{"compound": "LaAl2Si2", "space_group": "P-3m1", "method": "r²SCAN", "minimum site-exchange energy of two unlike atoms [eV]": 1.44}
{"compound": "BaCu", "space_group": "P63/mmc", "method": "r²SCAN+rVV10", "remark": "another defect is cheaper", "minimum site-exchange energy of two unlike atoms [eV]": 2.71}
{"compound": "sulvanite-type copper niobium selenide", "method": "r²SCAN", "minimum site-exchange energy of two unlike atoms [eV]": 3.07}
{"compound": "NbSn", "space_group": "P213", "method": "r²SCAN", "minimum site-exchange energy of two unlike atoms [eV]": 2.17}
{"compound": "Mg2Rh3Si", "space_group": "P63/mmc", "system": "elements: metals", "method": "r²SCAN", "minimum site-exchange energy of two unlike atoms [eV]": 1.37}
{"compound": "CoAl2", "space_group": "Fd-3m", "method": "r²SCAN", "minimum site-exchange energy of two unlike atoms [eV]": 1.67}
{"compound": "Fe9Co7", "space_group": "Pm-3m", "method": "r²SCAN", "minimum site-exchange energy of two unlike atoms [eV]": 0.00}
{"compound": "ZrFeSb", "space_group": "F-43m", "method": "r²SCAN", "remark": "another defect is cheaper", "minimum site-exchange energy of two unlike atoms [eV]": 4.25}
{"compound": "HfZr2N4", "space_group": "Pnma", "system": "elements: metals", "method": "r²SCAN", "minimum site-exchange energy of two unlike atoms [eV]": 0.01}
{"compound": "Tm5Ni2In4", "space_group": "Pbam", "method": "r²SCAN", "minimum site-exchange energy of two unlike atoms [eV]": 1.61}
{"compound": "HgAl2Se4", "space_group": "Fd-3m", "method": "r²SCAN", "minimum site-exchange energy of two unlike atoms [eV]": 0.87}
{"compound": "pyrite-type PtSb2", "space_group": "Pa-3", "method": "r²SCAN", "minimum site-exchange energy of two unlike atoms [eV]": 3.79}
{"compound": "YAuPb", "space_group": "F-43m", "method": "r²SCAN", "minimum site-exchange energy of two unlike atoms [eV]": 2.51}
{"compound": "Mg2CdTe3", "space_group": "Cc", "method": "r²SCAN", "minimum site-exchange energy of two unlike atoms [eV]": 0.00}
{"compound": "CaCoAsH", "space_group": "P4/nmm", "method": "r²SCAN", "minimum site-exchange energy of two unlike atoms [eV]": 4.16}
{"compound": "Sr2Zn2In", "space_group": "C2/c", "method": "r²SCAN", "minimum site-exchange energy of two unlike atoms [eV]": 0.42}
{"compound": "Zr5Sb4", "space_group": "P63/mcm", "method": "r²SCAN", "minimum site-exchange energy of two unlike atoms [eV]": 3.10}
{"compound": "FeIn(BO3)2", "space_group": "R-3", "method": "r²SCAN+U", "minimum site-exchange energy of two unlike atoms [eV]": 0.36}
{"compound": "Ba2LaAsO6", "space_group": "Fm-3m", "system": "elements: metals", "method": "GGA-PBEsol", "minimum site-exchange energy of two unlike atoms [eV]": 1.96}
{"compound": "Y2AuTe", "space_group": "Cmcm", "method": "r²SCAN", "minimum site-exchange energy of two unlike atoms [eV]": 1.09}
{"compound": "Sr6Bi3O2", "space_group": "I4/mmm", "method": "r²SCAN+rVV10", "remark": "another defect is cheaper", "minimum site-exchange energy of two unlike atoms [eV]": 3.38}
{"compound": "wurtz-stannite AgCd2GaS4", "method": "r²SCAN", "minimum site-exchange energy of two unlike atoms [eV]": 0.29}
{"compound": "Cr3RhN", "space_group": "Pm-3m", "method": "r²SCAN", "minimum site-exchange energy of two unlike atoms [eV]": 1.95}
{"compound": "ScGeSe", "space_group": "P4/nmm", "method": "r²SCAN", "minimum site-exchange energy of two unlike atoms [eV]": 2.68}